| Formula | Symmetry | System | Method | Remark | Result |
|---|---|---|---|---|---|
| rhombohedral ordered Mg₀.₇₅Hg₀.₂₅ | #155 | crystal structure from r2SCAN | r2SCAN meta-GGA | - | specific Sharvin conductance, (0001) plane 0.414 ×10¹⁵ S/m²; specific Sharvin conductance, (101̄0) plane 0.438 ×10¹⁵ S/m²; specific Sharvin conductance, (112̄0) plane 0.434 ×10¹⁵ S/m²; specific Sharvin conductance, (101̄1) plane 0.435 ×10¹⁵ S/m² |
| tetragonal hafnium(IV) silicate (HfSiO₄) | #141 | tin atom occupying a silicon lattice site, at the chemical-potential limit giving the lowest formation energy, Δμ(Sn) = -3.41 eV, Δμ(Si) = -7.1 eV (elemental references) | r2SCAN with HSE06 band edges | not converged with the cell's size; not checked against measurements | formation energy in the 0 charge state with the Fermi level at the valence band maximum 2.62 eV; formation energy in the -1 charge state with the Fermi level at the valence band maximum 8.08 eV; formation energy in the -2 charge state with the Fermi level at the valence band maximum 13.34 eV; formation energy for EF in the middle of the band gap 2.62 eV |
| amorphous oxide of Ga and Zn in the atomic ratio 2:1 | - | O atom (bonded to 2 Ga and 1 Zn at 1.84 to 1.96 Å), pristine structure from quench run 1 | LAK on r2SCAN geometries | such values missed their lab check; a learned potential made the glass | C_Q(¹⁷O) 5.59 MHz |
| NH₃ adsorbed on hydroxylated m-HfO₂(1̄11), 2.3 terminal + 2.3 bridging OH nm⁻² | - | intact molecule, surface coverage 0.76 nm^-2 | r2SCAN+rVV10 | - | adsorption-induced deformation energy of the surface 0.21 eV; deformation energy of the adsorbate 0.01 eV; ΔE_int of the deformed adsorbate and slab -1.69 eV; Ec^nl contribution to E_ads -0.17 eV; zero-point energy change upon adsorption (ΔZPE) 0.13 eV; highest harmonic ν̃ of the adsorbate 3573 cm-1 |